Computed values

CoNiCuAl$_{2}$ [P3m1] by DFT (LDA) -> D(E) averaged from about 0.2 eV below to about 0.2 eV above E$_{F}$ 0.544 states/eV per atom
Ga$_{3}$SbN$_{3}$As [P3m1], at the lattice parameters of Ga$_{3}$AlN$_{3}$As by r2SCAN+SOC -> D(E) averaged from about 0.2 eV below to about 0.2 eV above E$_{F}$ 0.181 states/eV per atom
Zr5TaIr2 [P-4m2], on the lattice of Ti5TaIr2 by DFT (LDA) -> D(E) averaged from about 0.2 eV below to about 0.2 eV above E$_{F}$ 0.842 states/eV per atom
NbMoRuPt [Ama2] by r2SCAN+SOC -> D(E) averaged from about 0.2 eV below to about 0.2 eV above E$_{F}$ 0.889 states/eV per atom
Nb$_{2}$CuAl [I4/mmm] by MS-B86bl -> D(E) averaged from about 0.2 eV below to about 0.2 eV above E$_{F}$ 0.525 states/eV per atom, average Fermi velocity 4.848 10⁵ m/s
MnAu$_{2}$ [I4/mmm] by DFT (LDA) -> D(E) averaged from about 0.2 eV below to about 0.2 eV above E$_{F}$ 0.334 states/eV per atom, average Fermi velocity 7.260 10⁵ m/s, spin polarisation near the Fermi level -6.85 %, largest single-site spin moment (m$_{max}$) 3.572 Bohr magnetons; vs experiment: ordered moment = 3.04 μB (tetragonal, for Mn, 290 K)
Mg$_{2}$Cu$_{3}$Sb [P$\bar{3}$m1] by DFT (LDA) -> D(E) averaged from about 0.2 eV below to about 0.2 eV above E$_{F}$ 0.293 states/eV per atom
Y$_{3}$LuB$_{4}$ [Cm], +1.6% biaxial strain parallel to (001) by r2SCAN+SOC -> D(E) averaged from about 0.2 eV below to about 0.2 eV above E$_{F}$ 0.588 states/eV per atom
CoPt8 [I4/mmm], at 15 GPa by DFT-r2SCAN (remark: doubtful: two programs disagree under PBEsol) -> D(E) averaged from about 0.2 eV below to about 0.2 eV above E$_{F}$ 0.987 states/eV per atom, largest single-site spin moment (m$_{max}$) 2.291 Bohr magnetons
Sc6Al2CN [Fm-3m], +1.2% uniaxial strain along [111] by DFT-r2SCAN -> D(E) averaged from about 0.2 eV below to about 0.2 eV above E$_{F}$ 0.319 states/eV per atom, elastic strain energy 1.686 meV per atom, σ$_{uniaxial}$ (tensile > 0) 2.529 GPa
Y$_{2}$NiAg [Amm2], at the lattice parameters of Y$_{2}$PtAg by DFT-HSE06 -> D(E) averaged from about 0.2 eV below to about 0.2 eV above E$_{F}$ 0.563 states/eV per atom, average Fermi velocity 4.844 10⁵ m/s
PtPd2Al [P4/mmm] by DFT-PBEsol -> D(E) averaged from about 0.2 eV below to about 0.2 eV above E$_{F}$ 0.788 states/eV per atom, average Fermi velocity 3.659 10⁵ m/s, Hill-averaged shear modulus G$_{H}$ 76.41 GPa, aggregate Young's modulus Y (VRH) 204.6 GPa, elastic stiffness c11 271.6 GPa, elastic stiffness c12 181.0 GPa
HfZr$_{3}$Ge$_{2}$N$_{2}$ [P3m1] by DFT-r2SCAN -> D(E) averaged from about 0.2 eV below to about 0.2 eV above E$_{F}$ 0.381 states/eV per atom
TaNbAu3 [Cmcm] by r2SCAN-L -> D(E) averaged from about 0.2 eV below to about 0.2 eV above E$_{F}$ 0.675 states/eV per atom
PdAuIn$_{2}$ [P4/mmm], at 10 GPa by DFT-r2SCAN -> D(E) averaged from about 0.2 eV below to about 0.2 eV above E$_{F}$ 0.239 states/eV per atom, average Fermi velocity 11.63 10⁵ m/s
TaNi$_{2}$Al [Fm$\bar{3}$m] by DFT (LDA) -> D(E) averaged from about 0.2 eV below to about 0.2 eV above E$_{F}$ 0.584 states/eV per atom, average Fermi velocity 3.520 10⁵ m/s
Nb$_{5}$Ga [P2/m], under uniaxial strain of +1.5% in the [100] direction by r2SCAN+D3(BJ) -> D(E) averaged from about 0.2 eV below to about 0.2 eV above E$_{F}$ 0.814 states/eV per atom
MgTiPd$_{2}$ [Fm$\bar{3}$m] by DFT (LDA) -> D(E) averaged from about 0.2 eV below to about 0.2 eV above E$_{F}$ 0.854 states/eV per atom, average Fermi velocity 3.776 10⁵ m/s
TiPtCuZn [I-4m2] by DFT (LDA) -> D(E) averaged from about 0.2 eV below to about 0.2 eV above E$_{F}$ 0.767 states/eV per atom, average Fermi velocity 3.094 10⁵ m/s
HgCu$_{3}$S$_{3}$Te [R3m] by DFT-r2SCAN -> D(E) averaged from about 0.2 eV below to about 0.2 eV above E$_{F}$ 0.755 states/eV per atom
LuTiN$_{2}$ [R$\bar{3}$m], at the lattice parameters of YTiN$_{2}$ by r2SCAN+SOC -> D(E) averaged from about 0.2 eV below to about 0.2 eV above E$_{F}$ 0.368 states/eV per atom, average Fermi velocity 5.223 10⁵ m/s
NbTi$_{3}$C$_{4}$ [Pmmm] by DFT-HSE06 -> D(E) averaged from about 0.2 eV below to about 0.2 eV above E$_{F}$ 0.180 states/eV per atom
HfNb [P2$_{1}$/m] by optB86b-vdW -> D(E) averaged from about 0.2 eV below to about 0.2 eV above E$_{F}$ 1.359 states/eV per atom, average Fermi velocity 2.943 10⁵ m/s
SrAu$_{2}$Sn$_{2}$ [I4/mmm], at the lattice parameters of SrAu$_{2}$Al$_{2}$ by WC -> D(E) averaged from about 0.2 eV below to about 0.2 eV above E$_{F}$ 0.371 states/eV per atom